Calculated properties

Calculations on YbGa (Pm-3m) with PET-OMat-S (machine-learned potential) yield a formation energy of -0.58 eV/atom.

With HSE, we obtain for SrMgZn₂ (No. 166) (remark: doubtful: it includes the strain energy of another functional's geometry) a formation energy of -0.13 eV/atom.

With BEEF-vdW, we obtain for Y4Pd2Ag (R-3m) (remark: doubtful: it includes the strain energy of another functional's geometry) a formation energy of -0.51 eV/atom.

Calculations on ZrMnPt₂ (No. 139) with GGA-PBEsol yield a formation energy of -0.72 eV/atom.

Calculations on palmierite-type Sr₃P₂O₈ with r²SCAN yield a formation energy of -3.21 eV/atom. In experiments on Sr3P2O8 (R-3m), the formation enthalpy is -985.4 kcal/mol, or -3.287 eV/atom (298 K).

With OFR2, we obtain for Mg₄IrPdIn₂ (No. 187) (remark: doubtful: it includes the strain energy of another functional's geometry) a formation energy of -0.38 eV/atom.

Calculations on Sc₂CuS (No. 63) with GGA-PBEsol yield a formation energy of -1.15 eV/atom.

Calculations on TaNb2C3 (P4/nmm) with optB88-vdW (remark: doubtful: it includes the strain energy of another functional's geometry) yield a formation energy of -0.70 eV/atom.

Calculations on V₄Co₃Ru (No. 229) with r²SCAN yield a formation energy of -0.20 eV/atom.

Calculations on Sc3RuCoGa4 (P-6) with GGA-PBEsol yield a formation energy of -0.63 eV/atom.

Calculations on SrGa₂Al (No. 62) with GGA-PBEsol yield a formation energy of -0.43 eV/atom.

With LDA, we obtain for BaCaSb (No. 129) a formation energy of -0.97 eV/atom.